Calculated properties

According to r²SCAN+rVV10, PdSr (No. 221) has a shear modulus of elasticity of 21.4 GPa and an E of 56.3 GPa.

At the r²SCAN level, B2ClY2 (No. 187) shows a net magnetization of 0.00 Bohr magnetons per atom.

At the RPBE level, LuNiSi (101) (No. 62) shows a RPBE dissociative adsorption energy of CH4 (adjacent fragments) of 0.68 eV.

According to PBEsol, Mg in Al at 220 °C and +0.6 GPa (remark: positive pressure is hydrostatic tension) has a solute–vacancy exchange migration energy E_m of 0.431 eV, a relaxation volume V_rel of the solute atom of 4.80 Å^3 and an attempt frequency ν_0 of 5.43 THz.